Computed values

| formula | symmetry | case | theory | result |
|---|---|---|---|---|
| Ba2OBrI | C2/m | on the lattice of Sr2OBrI | r2SCAN+D4 | lowest optical phonon frequency at Γ (imaginary shown as negative) 20.16 cm-1; mean electronic dielectric constant ε$_{∞}$ 3.486; directionally averaged long-wavelength refractive index 1.867 |
| Pb$_{3}$Sb$_{2}$S$_{4}$Te$_{2}$ | No. 166 | - | BEEF-vdW | volume per atom 30 Å³ per atom |